HSE06 on r2SCAN geometries gives an In atom (bonded to 6 O; 3.13 Å from the defect) at interstitial H (charge -1; as H on metal; nearest metals In at 1.9 Å, In at 2.0 Å, Ga at 3.0 Å, In at 3.1 Å and In at 3.4 Å) in amorphous In-Ga oxide (In:Ga = 3:1) (remark: such values missed their lab check, which had only other elements; a learned potential made the glass; usually not the lowest form at this charge; includes a lasting rearrangement of the glass) a ¹¹⁵In quadrupolar coupling constant C_Q of -130 MHz.
HSE06 on r2SCAN geometries gives an In atom (bonded to 4 O; 2.75 Å from the defect) at an O vacancy holding two H (charge +2; as one H on metal and a hydroxyl; the missing O was bonded to 4 In; nearest metals In at 1.9 Å, In at 2.2 Å, In at 2.3 Å, In at 2.5 Å and In at 3.7 Å) in a-In2O3 (remark: such values missed their lab check, which had only other elements; a learned potential made the glass; the sign means little, as η is near 1) a ¹¹⁵In quadrupolar coupling constant C_Q of 198 MHz.
HSE06 on r2SCAN geometries predicts that an In atom (bonded to 6 O; 3.81 Å from the defect) at an O vacancy (charge 0; the missing O was bonded to 3 In; nearest metals In at 1.7 Å, In at 1.8 Å, In at 2.8 Å, In at 3.3 Å and In at 3.7 Å) in amorphous In-Zn-O with In:Zn = 2:1 (remark: such values missed their lab check, which had only other elements; a learned potential made the glass) has a ¹¹⁵In quadrupolar coupling constant C_Q of -319 MHz.
LAK on r2SCAN geometries gives an In atom (bonded to 5 O; 3.04 Å from the defect) at interstitial H (charge +1; as a hydroxyl; nearest metals In at 2.5 Å, Ga at 2.6 Å, Ga at 2.7 Å, Zn at 2.7 Å and In at 3.0 Å) in a-InGaZnO4 (remark: such values missed their lab check, which had only other elements; a learned potential made the glass) a ¹¹⁵In quadrupolar coupling constant C_Q of -226 MHz.
r2SCAN gives an In atom (with a share of the trapped electrons; neighbours O at 2.11, 2.23, 2.24, 2.32 and 2.32 Å; nearest metal In at 2.86 Å; 3.62 Å from the defect) at an O vacancy holding one H (charge -1; as H on metal; the missing O was bonded to 1 In and 2 Zn; nearest metals Zn at 1.9 Å, Zn at 2.3 Å, Zn at 2.9 Å, In at 2.9 Å and Zn at 3.3 Å) in a-InGaZnO (In:Ga:Zn = 1:1:2) (remark: such values missed their lab check, which had only other elements; a learned potential made the glass; it may ionize in a larger cell; metals trap two of the electrons, and in HSE06 such forms are almost never as stable as charge +1; includes a lasting rearrangement of the glass) a ¹¹⁵In quadrupolar coupling constant C_Q of 135 MHz and an electric field gradient asymmetry parameter of 0.39.
r2SCAN gives an In atom (bonded to 6 O; to 5 O without the defect; 3.02 Å from the defect) at an O vacancy (charge +2; the missing O was bonded to 2 In and 1 Zn; nearest metals In at 1.9 Å, Zn at 2.0 Å, In at 2.2 Å, In at 3.0 Å and In at 3.2 Å) in amorphous In-Zn-O with In:Zn = 5:1 (remark: such values missed their lab check, which had only other elements; a learned potential made the glass; the structure isn't a minimum in HSE06; the sign means little, as η is near 1) a ¹¹⁵In quadrupolar coupling constant C_Q of -213 MHz and an electric field gradient asymmetry parameter of 0.99.
r2SCAN gives an In atom (bonded to 5 O and 1 H; to 5 O without the defect; 2.17 Å from the defect) at interstitial H (charge -1; as H on metal; nearest metals In at 2.1 Å, In at 2.2 Å, In at 2.2 Å, In at 2.9 Å and Zn at 2.9 Å) in amorphous In-Ga-Zn oxide (In:Ga:Zn = 5:1:6) (remark: such values missed their lab check, which had only other elements; a learned potential made the glass; usually not the lowest form at this charge) a ¹¹⁵In quadrupolar coupling constant C_Q of -100 MHz and an electric field gradient asymmetry parameter of 0.46.
r2SCAN predicts that an In atom (bonded to 5 O and 1 H; to 6 O without the defect; 1.92 Å from the defect) at an O vacancy holding one H (charge +1; as H on metal; the missing O was bonded to 2 In and 1 Ga; nearest metals Ga at 1.6 Å, In at 2.1 Å, In at 2.9 Å, In at 3.1 Å and Ga at 3.2 Å) in amorphous In-Ga-Zn oxide (In:Ga:Zn = 4:2:3) (remark: such values missed their lab check, which had only other elements; a learned potential made the glass) has a ¹¹⁵In quadrupolar coupling constant C_Q of -261 MHz and an electric field gradient asymmetry parameter of 0.37.
LAK on r2SCAN geometries predicts that an In atom (bonded to 5 O; 3.41 Å from the defect) at interstitial H (charge -1; as H on metal; nearest metals In at 1.7 Å, Zn at 2.3 Å, Ga at 3.0 Å, In at 3.4 Å and In at 3.4 Å) in amorphous In-Ga-Zn oxide (In:Ga:Zn = 2:1:1) (remark: such values missed their lab check, which had only other elements; a learned potential made the glass; usually not the lowest form at this charge; the sign means little, as η is near 1) has a ¹¹⁵In quadrupolar coupling constant C_Q of -92 MHz.
LAK on r2SCAN geometries gives an In atom (bonded to 6 O at 2.14 to 2.30 Å) (the higher in coupling of 2 such) in a-InGaZnO (In:Ga:Zn = 4:1:1) (defect-free, quenched sample 4) (remark: such values missed their lab check, which had only other elements; a learned potential made the glass) a ¹¹⁵In quadrupolar coupling constant C_Q of 94 MHz.
r2SCAN gives an In atom (bonded to 5 O at 2.02 to 2.27 Å) in a-InGaZnO (In:Ga:Zn = 3:1:2) (defect-free, quenched sample 6) (remark: such values missed their lab check, which had only other elements; a learned potential made the glass) a ¹¹⁵In quadrupolar coupling constant C_Q of -329 MHz and an electric field gradient asymmetry parameter of 0.41.
HSE06 on r2SCAN geometries gives an In atom (bonded to 5 O and 1 H; to 5 O without the defect; 1.93 Å from the defect) at an O vacancy holding one H (charge +1; as H on metal; the missing O was bonded to 3 In and 1 Zn; nearest metals Zn at 1.6 Å, In at 2.1 Å, In at 2.6 Å, Zn at 3.0 Å and In at 3.0 Å) in a-InGaZnO (In:Ga:Zn = 5:1:3) (remark: such values missed their lab check, which had only other elements; a learned potential made the glass) a ¹¹⁵In quadrupolar coupling constant C_Q of 129 MHz.
LAK on r2SCAN geometries gives an In atom (bonded to 5 O; 3.01 Å from the defect) at interstitial H (charge -1; as a hydroxyl; nearest metals Zn at 2.5 Å, In at 2.6 Å, In at 2.6 Å, Zn at 2.9 Å and Ga at 3.0 Å) in a-InGaZnO (In:Ga:Zn = 2:2:1) (remark: such values missed their lab check, which had only other elements; a learned potential made the glass; metals trap two of the electrons, and in HSE06 such forms are almost never as stable as charge +1; includes a lasting rearrangement of the glass) a ¹¹⁵In quadrupolar coupling constant C_Q of -151 MHz.
r2SCAN predicts that an In atom (bonded to 5 O; 3.72 Å from the defect) at an O vacancy holding two H (charge +2; as one H on metal and a hydroxyl; the missing O was bonded to 1 In and 3 Zn; nearest metals Zn at 1.9 Å, Zn at 1.9 Å, In at 2.4 Å, Zn at 2.5 Å and Zn at 3.0 Å) in amorphous In-Zn-O with In:Zn = 1:3 (remark: such values missed their lab check, which had only other elements; a learned potential made the glass; the sign means little, as η is near 1) has a ¹¹⁵In quadrupolar coupling constant C_Q of 270 MHz and an electric field gradient asymmetry parameter of 0.97.
HSE06 on r2SCAN geometries gives an In atom (bonded to 5 O; 3.20 Å from the defect) at an O vacancy holding one H (charge -1; as H on metal; the missing O was bonded to 2 In and 1 Zn; nearest metals In at 1.6 Å, In at 1.8 Å, Zn at 2.3 Å, In at 3.2 Å and In at 3.3 Å) in amorphous In-Zn oxide (In:Zn = 1:1) (remark: such values missed their lab check, which had only other elements; a learned potential made the glass; the structure isn't a minimum in HSE06; it may ionize in a larger cell; metals trap two of the electrons, and in HSE06 such forms are almost never as stable as charge +1) a ¹¹⁵In quadrupolar coupling constant C_Q of 310 MHz.
r2SCAN gives an In atom (bonded to 5 O; 3.81 Å from the defect) at an O vacancy holding one H (charge +1; as H on metal; the missing O was bonded to 3 In; nearest metals In at 2.1 Å, In at 2.2 Å, In at 2.3 Å, In at 3.5 Å and In at 3.8 Å) in a-InGaZnO (In:Ga:Zn = 10:1:1) (remark: such values missed their lab check, which had only other elements; a learned potential made the glass) a ¹¹⁵In quadrupolar coupling constant C_Q of 209 MHz and an electric field gradient asymmetry parameter of 0.85.
r2SCAN gives an In atom (neighbours O at 2.04, 2.12, 2.23, 2.25 and 2.46 Å; H at 1.96 Å; nearest metal Ga at 3.00 Å; 1.96 Å from the defect) at interstitial H (charge -1; as H on metal; nearest metals In at 2.0 Å, In at 2.0 Å, In at 2.8 Å, In at 2.9 Å and In at 3.0 Å) in a-InGaZnO (In:Ga:Zn = 3:1:1) (remark: such values missed their lab check, which had only other elements; a learned potential made the glass; usually not the lowest form at this charge; includes a lasting rearrangement of the glass; the sign means little, as η is near 1) a ¹¹⁵In quadrupolar coupling constant C_Q of -280 MHz and an electric field gradient asymmetry parameter of 0.98.